When a Zn atom (bonded to 4 O; 3.30 Å from the defect) at an O vacancy holding one H (charge +1; as H on metal; the missing O was bonded to 2 In and 1 Ga; nearest metals Ga at 1.7 Å, In at 2.1 Å, Zn at 3.3 Å, In at 3.4 Å and In at 3.6 Å) in low-density amorphous InGaZnO4 (4.75 g/cm³) is calculated with LAK on r2SCAN geometries (remark: such values missed their lab check; a learned potential made the glass; includes a lasting rearrangement of the glass), the ⁶⁷Zn quadrupolar coupling constant C_Q is -30.3 MHz.